DFT results

Task: estimate the ωB97X-D3(BJ) result for gaseous Mo(PF3)2⁺ (sextet, cation of: bis(trifluorophosphine)molybdenum) (remark: a ground state's spin is unsure).
Answer: zero-point energy 0.569 eV

Q: What does ωB97X-D3(BJ) give for gaseous Al(NEtMe)3⁻ (doublet, anion of: tris(ethylmethylamido)aluminium) (remark: the ion is at best metastable)?
A: The zero-point energy is 8.988 eV.

Q: What does ωB97X-D3(BJ) give for gaseous TiMeCl3⁺ (doublet, cation of: trichloro(methyl)titanium)?
A: The zero-point energy is 1.017 eV, the lowest harmonic wavenumber is 88 cm-1 and the highest harmonic wavenumber is 3230 cm-1.

Q: What does ωB97X-D3(BJ) give for gaseous CF3NF2⁻ (doublet, much stretched, anion of: pentafluoromethylamine)?
A: The zero-point energy is 0.567 eV, the lowest harmonic wavenumber is 106 cm-1 and the highest harmonic wavenumber is 1262 cm-1.

Q: What does ωB97X-D3(BJ) give for gaseous Al(tBu)2 (name: bis(tert-butyl)aluminium)?
A: The zero-point energy is 6.595 eV.

Q: What does ωB97X-D3(BJ) give for gaseous RuO4⁻ (doublet, anion of: ruthenium tetroxide)?
A: The zero-point energy is 0.322 eV, the lowest harmonic wavenumber is 222 cm-1 and the highest harmonic wavenumber is 971 cm-1.

Q: What does ωB97X-D3(BJ) give for gaseous Nb(NtBu)(NEt2)⁻ (doublet, anion of: (tert-butylimido)(diethylamido)niobium) (remark: a ground state's spin is unsure)?
A: The zero-point energy is 7.177 eV.

Task: estimate the ωB97X-D3(BJ) result for gaseous ZnH(hmds)⁺ (doublet, cation of: (bis(trimethylsilyl)amido)hydridozinc).
Answer: zero-point energy 6.419 eV

Q: What does ωB97X-D3(BJ) give for gaseous CoCl2(C2H4)⁻ (triplet, anion of: dichloro(ethylene)cobalt)?
A: The zero-point energy is 1.505 eV.

Q: What does ωB97X-D3(BJ) give for gaseous AlH2(NEtMe)⁻ (doublet, anion of: (ethylmethylamido)dihydridoaluminium) (remark: the ion is at best metastable)?
A: The zero-point energy is 3.315 eV.

Task: estimate the ωB97X-D3(BJ) result for gaseous GeH(NMe2)⁻ (doublet, anion of: (dimethylamido)hydridogermanium).
Answer: zero-point energy 2.365 eV

Q: What does ωB97X-D3(BJ) give for gaseous RhCp(CO)(SMe2)⁻ (doublet, anion of: carbonyl(cyclopentadienyl)(dimethyl sulfide)rhodium)?
A: The zero-point energy is 4.541 eV.